1. As1 Au2 P2 (C2/m): r2SCAN L* 74, redness (a*) -1, CIE b* 1, chroma C* 2